DFT results

DFT (r2SCAN) gives a neutral Nb vacancy defect (VNb) in Ti₂NbMn₃ (space group P4/mmm) (supercell size: 24 atoms) (remark: doubtful) an average outward relaxation of the first-neighbor shell around the defect of -0.025 Å and a largest displacement magnitude among host-lattice atoms of 0.175 Å.

rev-vdW-DF2 predicts that the (100) facet of LaIr₂GaGe (space group P4/nmm) (8.4 Å thick) (remark: doubtful: it includes the strain energy of another functional's geometry) has a surface energy γ of 1.54 J/m^2.

vdW-DF2 predicts that the (110) facet of FeNiZn₂ (space group P4/mmm) (7.4 Å thick) has a DOS within ~0.2 eV of E_F of 0.624 states/eV per atom, a spin polarization P close to the Fermi level of -34.81 % and a highest spin magnetic moment among all atomic sites of 2.441 μ_B.

DFT (r2SCAN) gives the (10-10) facet of Sc₂Co₃Al (space group P6₃/mmc) (8.7 Å thick) (remark: doubtful) a workfunction of 3.51 eV.

vdW-DF3-opt2 predicts that cubic K3Bi (space group Fm-3m) has a calculated ε(lowest unoccupied) − ε(highest occupied) of 0.178 eV.

DFT (r2SCAN) gives the (100) facet of Sr₂TeH₂ (space group I4/mmm) (6.2 Å thick) a z_max − z_min of the slab's atomic positions of 4.293 Å and a closest atom–atom distance of 2.287 Å.

DFT (r2SCAN) predicts that a neutral Ge vacancy defect (VGe) in ZrWGe (space group Pnma) (supercell size: 24 atoms) has an average outward relaxation of the first-neighbor shell around the defect of -0.057 Å and a largest displacement magnitude among host-lattice atoms of 0.098 Å.

rVV10 gives a 2D sheet of ZrTeS₄ (space group P2/m) (1-layer) an ionization energy of 6.29 eV.

DFT-PBEsol predicts that InAu₅Sb₂ (space group P2₁/m) has a DOS within ~0.4 eV of E_F of 0.350 states/eV per atom.

DFT-PBEsol gives the (11-20) surface of YFeGe2 (space group R-3m) (8.0 Å film) (remark: not the ground state; doubtful) a workfunction of 4.08 eV.

DFT (LDA) predicts that the (110) facet of MgNiN (space group P4/mmm) (8.8 Å thick) has a workfunction of 4.27 eV.

r2SCAN+D3(BJ)-ATM+SOC predicts that the (100) surface of In5As2Sb3 (space group Imm2) (9.0 Å film) (remark: doubtful: it includes the strain energy of another functional's geometry) has a surface energy γ of 0.56 J/m^2.

DFT-PBEsol gives Mg₃ZnAl₃Ge₂ (space group P-62m) a DOS within ~0.2 eV of E_F of 0.250 states/eV per atom.

SCAN gives Rh₃CoAl₄ (space group P4/mmm) a magnetic moment of 0.07 μB/atom.

HSE12 gives the (010) surface of InAl4As3Sb2 (space group Cm) (8.4 Å film) a calculated E_g of 1.81 eV.

optB88-vdW gives the (10-10) surface of BaCu2Si (space group P63/mmc) (7.2 Å film) (remark: doubtful) a DOS within ~0.2 eV of E_F of 0.295 states/eV per atom.

r2SCAN+D3(BJ) predicts that SbAsTe3 (space group Pnma) has an electron band mass of 0.16 m_0.

DFT (r2SCAN) gives neutral antisite Rh on the Fe sublattice (RhFe) in FeRhNi₆ (space group P4/mmm) (supercell size: 32 atoms) a DOS within ~0.4 eV of E_F of 0.989 states/eV per atom, a spin polarization P close to the Fermi level of -66.53 %, a net μ_spin per cell of 33.23 μ_B and a highest spin magnetic moment among all atomic sites of 3.223 μ_B.

DFT (LDA) predicts that a sheet of Sb2SeTe2 (space group P21/m) (1 layer) has an electron affinity (EA) of 4.61 eV.

DFT-PBEsol predicts that a thin (101)-oriented layer of Ra₂TeH₂ (thickness: approx. 8 Å, indexing: ordered cell, substitution: F for outermost H) has a calculated minimum vertical band gap of 1.787 eV.

DFT-PBEsol gives a thin (100)-oriented layer of BaMnCoP₂ (approximately 8 Å thick, with Cu on the outermost Mn sites) a magnetic moment of 0.08 μB/atom.

BLYP predicts that the (11-20) facet of Ru₂CoNi₂Al₃ (space group R3m) (10.2 Å thick) has a magnetic moment of 0.31 μB/atom.

hybrid DFT (HSE06) gives SnGeTe₃ (space group P-31m) a calculated E_g of 0.00 eV.

r2SCAN+rVV10 gives a neutral At vacancy defect (VAt) in MnAt₂ (space group C2/m) (supercell size: 36 atoms) an average outward relaxation of the first-neighbor shell around the defect of 0.312 Å and a largest displacement magnitude among host-lattice atoms of 0.328 Å.